Calculated properties

r2SCAN+rVV10 predicts that the reaction O-H* + Ru(tmm)(CO)3 → O-Ru(CO)3(tmm·H)* (Ru(tmm)(CO)3 = tricarbonyl(trimethylenemethane)ruthenium) at a full inhibitor layer of (dimethylamino)trimethylsilane (bound by SiMe3(NMe2) + H* → SiC3H9* + C2H7N; 2.8 per nm²) on amorphous SiO2 with 4.1 OH per nm² (1.45 nm² cell) (remark: not checked against measurements; one patch of a glass that a learned potential made; the slab has a lower form) has an energy change of reaction from isolated reactants to adsorbed products of 1.49 eV.
harmonic transition-state theory on optB88-vdW//rev-vdW-DF2 predicts that the reaction SiH2N(C(CH3)(NCH3))(CH3)* → Me-amd* + SiH2* on Cu(111) (Me-amd: N,N'-dimethylacetamidinate) (remark: the same calculation in rev-vdW-DF2 missed its lab check on barriers) has a log10 k_fwd (s⁻¹) at 200 °C of 4.0, a log10 k_fwd (s⁻¹) at 300 °C of 5.5, a log10 k_fwd (s⁻¹) at 400 °C of 6.5 and a base-10 logarithm of the per-site reverse rate constant in s⁻¹ at 300 °C and unit coverages of 10.6.
RPBE ΔSCF on r2SCAN+rVV10 geometries gives a surface Al atom (bonded to 6 Ru and 3 Al, and to C and Co of the adsorbate; 0.1 Å below the adsorbate-free surface's top heavy atom) beside reacted Co(CO)3(NO) (split into C2CoNO3 (on Al and Ru) and CO (on Ru)) on bare RuAl(110) (coverage 1.00 per nm²) (remark: its lab check passed, but had no case like this; its calibration, in a metal, may not carry over; other products may be lower) a binding energy of the Al 2p3/2 photoemission line (zero at the Fermi level, calibrated using one measured line) of 72.11 eV.
RPBE//rev-vdW-DF2 predicts that CH3CH(CH3)NC(CH3)NC(CH2)CH3 adsorbed on Co/Si-terminated CoSi(100) (remark: the same calculation in rev-vdW-DF2 missed its lab check) has a formation energy (gas-phase references: CH4, NH3, H2) of 8.49 eV.
ωB97X-D3(BJ) gives gaseous SiMe(vinyl)⁻ (doublet, anion of: methyl(vinyl)silicon) a vibrational zero-point energy of 2.094 eV.
HSE gives Y-doped wurtzite GaN with Y on 50% of cation sites (unstressed, disorder represented by a single Ga24Y24N48 quasirandom cell) (remark: not checked against measurements) a static relative permittivity ε_r normal to c at constant strain of 12.57 and a low-frequency dielectric constant for E ∥ c, clamped cell of 17.44.
r2SCAN + T-matrix and Boltzmann transport gives a Fe_Si center in beta-silicon nitride (orientation-averaged, defect charge -1, spin moment 5 μ_B, neglecting scattering by free electrons and holes) (remark: this method missed its lab check on dopants that give free carriers; the defect's scattering is probably a little low; leaves out scattering by the defect's spin or reorientation; this method makes the pure crystal's conductivity far too high; a defect's relative effect may be much too large) a defect density required to reduce the lattice thermal conductivity by 10% at 300 K of 5.2e+18 per cm³ and a defect density required to reduce the lattice thermal conductivity by 50% at 300 K of 8e+19 per cm³.
r²SCAN gives an O atom (neighbours In at 2.09 Å (which has 5 O), In at 2.12 Å (6 O), In at 2.17 Å (6 O), In at 2.30 Å (5 O); 2.61 Å from the defect) at interstitial H (charge -1; as H on metal; nearest metals In at 1.9 Å, In at 2.0 Å, In at 2.9 Å, In at 3.1 Å and In at 3.1 Å) in In2O3 (amorphous) (remark: not checked against measurements; a learned potential made the glass; usually not the lowest form at this charge; without the cell's charged background, about 0.2 eV higher per unit of positive charge; with the core hole its sign may differ) an initial-state O 1s core-level shift (CLS) from the mean O binding energy in the defect-free film of 0.08 eV and a defect-induced initial-state shift in the O 1s binding energy of the same atom of -0.36 eV.
a mean-field microkinetic model on r2SCAN+rVV10//rev-vdW-DF2 (worse than guessing on published processes) predicts that thermal ALD of CoAl on Al/Co-terminated CoAl(110) from Co(acac)3, then Al(C2H5)3 (doses: 10 Pa for 2 s then 100 Pa for 10 s, with 5 s purges, acac: acetylacetonate) (remark: this model missed its lab check; the model has no sink for the precursor's carbon, so any that stays limits growth; the slab's lower magnetic state isn't used; no growth of CoAl, with solid Al2O3 favoured; that may be false, as this functional puts deposition too far uphill; not yet steady) has a net growth per cycle (GPC) of Al at 200 °C of 0.084 atoms/nm² and a net growth per cycle (GPC) of Co at 200 °C of 0.00 atoms/nm².
RPBE gives the hcp/hcp Ti/Ru (0001) heterointerface (written bottom/top, 13:16 surface unit cells matched, mismatch strain up to 1.1%, each crystal twisted by 14° from the previous one (close-packed rows)) (remark: the same calculation in r2SCAN missed its lab check; an idealized interface) a work of adhesion between the lower Ti and the upper Ru of 4.35 J/m2.
r²SCAN gives a regular Si-O bond near the interface of amorphous SiO2 on amorphous InGaZnO4 (model 2) (2.1 Å into the amorphous SiO2 from interface 1, total charge 0, reaction: Si-O + NH3 → Si-NH2 + H-O) (remark: one path at one site in one model; may include a change elsewhere in the stack; not checked against measurements) an energy of the reaction-path starting point relative to the neutral site and NH3 at infinite separation of -0.09 eV, an energy of the transition state with respect to the neutral site plus free NH3 of 1.82 eV and a final-state energy relative to the isolated neutral site and gas-phase NH3 of 0.56 eV.
HISS predicts that near-interfacial H_i defect in an a-HfO2/a-In3GaZn2O8 stack (3.0 Å inside a-In3GaZn2O8 from interface 1, coordinated by 1 O (q = +1) or by 1 Ga and 1 In (q = -1)) (remark: one site in one model; a metastable level in HSE06; the same calculation in HSE06 missed its lab check) has a 0/-1 trap level above the valence band edge of amorphous In3GaZn2O8 of 2.01 eV.